{"compound": "trigonal AlS", "space_group": "P-3m1, #164", "method": "time-dependent r2SCAN", "main peak of electron energy loss by TDDFT [eV]": 17.2}
{"compound": "tetragonal ordered BeGe₀.₅Si₀.₅N₂", "space_group": "P-4m2, #115", "system": "start: r²SCAN", "method": "G0W0 from r2SCAN", "least direct gap by G0W0 from r2SCAN [eV]": 5.35, "excess of the least direct gap over the band gap by G0W0 from r2SCAN [eV]": 0.00}
{"compound": "monoclinic ScGaAlN₃", "space_group": "Cc, #9", "method": "r2SCAN", "bulk modulus [GPa]": 182}
{"compound": "Cs3SrBiZrTe3", "space_group": "P21", "method": "r2SCAN", "density [g/cm³]": 4.45, "energy above competing phases [meV/atom]": 102, "cohesive energy [eV/atom]": 3.24}
{"compound": "monoclinic Ca₂TiNbO₆", "space_group": "P2₁/c, #14", "method": "r2SCAN+rVV10, from the Fermi surface", "mean plasma frequency [eV]": 3.19}
{"compound": "rhombohedral Sc₂MgB₂O₂", "space_group": "R-3m, #166", "method": "r2SCAN", "net moment [μB/atom]": 0.0}
{"compound": "tetragonal SrTiPd₂Bi₂", "space_group": "I-42d, #122", "method": "r2SCAN", "theoretical band gap [eV]": 0.2}
{"compound": "rhombohedral K₂YHf₂O₂N₃", "space_group": "R-3m, #166", "method": "r2SCAN", "theoretical band gap [eV]": 2.4}
{"compound": "molybdenite (MoS₂)", "space_group": "P6₃/mmc, #194", "method": "HSE06", "theoretical least direct gap [eV]": 2.08, "theoretical band gap with spin-orbit coupling [eV]": 1.46}
{"compound": "tetragonal ordered Mg₀.₅Zn₀.₅Br₂", "space_group": "I4₁cd, #110", "method": "r2SCAN", "volume [Å³/atom]": 33}
{"compound": "GeAs2Te4", "space_group": "C2/m", "system": "(001) surface", "method": "r2SCAN+rVV10", "surface energy [J/m2]": 0.2}
{"compound": "orthorhombic Hf₂Nb₉Tc", "space_group": "Pmm2, #25", "method": "r2SCAN", "phonon-limited resistivity at 300 K along the best direction in r2SCAN [μΩ cm]": 32.28, "ratio of the highest to the lowest resistivity by direction in r2SCAN": 2.57, "phonon-limited resistivity at 77 K by Ziman's formula in r2SCAN [μΩ cm]": 8.59, "rise of the phonon-limited resistivity with temperature at 300 K in r2SCAN [% per K]": 0.354, "Drude lifetime of the electrons at 300 K in r2SCAN [fs]": 3.6, "plasma energy in r2SCAN [eV]": 5.30}
{"compound": "cubic KMn₇O₁₂", "space_group": "Im-3, #204", "method": "r2SCAN", "density [g/cm³]": 5.18, "energy above competing phases [meV/atom]": 35, "cohesive energy [eV/atom]": 4.93, "states at Fermi level [per eV per atom]": 0.20}
{"compound": "triclinic GaSi₂PO₂N₄", "space_group": "P1, #1", "method": "r2SCAN", "energy of formation [eV/atom]": -1.5}
{"compound": "(101) orthorhombic BaRu₂Si₂ surface", "space_group": "Fddd, #70", "method": "r2SCAN", "surface energy [J/m2]": 1.3}
{"compound": "(110) monoclinic Mg₂Ni₃O₈ surface", "space_group": "C2/m, #12", "system": "no spin", "method": "r2SCAN+U", "surface energy [J/m2]": 1.8}